2H-molybdenum diselenide, arsenic interstitial (As$_\text{i}$) / HSE06 (remark: a lower state may be missing; this method missed its lab check on levels) / no-phonon line energy for electron trapping by the defect in charge state 0 0.97 eV / Franck–Condon shift for electron capture at charge 0 0.01 eV / PL band maximum ħω_max for radiative capture of a CBM electron in charge state 0 0.95 eV / emission bandwidth at 300 K for electron capture by a center of charge 0 0.07 eV
unsupported 8-cation-layer (101) slab cleaved from ferroelectric o-ZrO$_2$ (Pca21), polarization along c, NH$_3$ adsorbed on both sides, 1 per side per 37 Å² surface cell / one-shot HSE06 on r²SCAN+rVV10 orbitals and geometries (remark: not checked against measurements; it may have no barrier to the lower form; sensitive to the arrangement of H; only metastable; the k-mesh can miss a band edge) / ionization potential (IP) on the positive-polarization side 5.09 eV / ionisation energy at the polarisation's negative face 6.36 eV / electron affinity of the positive polar surface 1.21 eV / χ (P⁻ surface) 2.49 eV / calculated bandgap energy (counting any surface states) 3.9 eV
the gas-phase silylation SnCl2 + Si2H6 → Sn(SiH3)Cl + SiH3Cl / transition-state theory with Eckart tunneling on ωB97M-V//ωB97X-D3(BJ) (remark: not checked against measurements) / log10 of the high-pressure-limit rate constant (cm³ molecule⁻¹ s⁻¹) at 100 °C -31.1 / log10 of the high-pressure-limit rate constant (cm³ molecule⁻¹ s⁻¹) at 200 °C -27.6 / log10 of the high-pressure-limit rate constant (cm³ molecule⁻¹ s⁻¹) at 300 °C -25.2 / log10 of the high-pressure-limit rate constant (cm³ molecule⁻¹ s⁻¹) at 400 °C -23.6
the gas-phase dissociative ionization e⁻ + BF3(NH3) → BF3 + NH3⁺ + 2 e⁻ / r²SCAN-D4//ωB97X-D3(BJ) (remark: not checked against measurements) / thermodynamic threshold (T = 0 K) 10.80 eV